DFT results

Calculations on the Lu-Y pair (Lu_Hf–Y_Hf) in monoclinic HfO₂ (space group P2₁/c) (charge -1, spin 1/2, about C1 symmetry, nucleus: O with 2 Hf at 1.99 to 2.11 Å and 1 Y at 2.17 Å, 2.92 Å from the atom with the most spin) with DFT-HSE06 (remark: this charge is never the stable one) yield an a_iso(¹⁷O) of -5.47 MHz, an anisotropic ¹⁷O hyperfine coupling constant b (A∥ = a + 2b) of -4.55 MHz, a C_Q(¹⁷O) of -1.10 MHz, a η of 0.49, a Voronoi atomic spin population ρ of 0.025 electrons and a N_s↑ − N_s↓ in the atom's PAW sphere of 0.001 electrons.